| formula | space group | case | functional | result |
|---|---|---|---|---|
| monoclinic ordered Sn0.5Ge0.25Si0.25 | C2, no. 5 | +1.2% uniaxial strain parallel to [100] | r2SCAN | longest distance from Si to its first shell of neighbours 2.627 Å; mean transverse strain -0.264 % |
| monoclinic elemental silicon (Si) | P2_1/m, no. 11 | at 2 gigapascals | r2SCAN | longest distance from Si to its first shell of neighbours 2.378 Å; change in volume -2.149 % |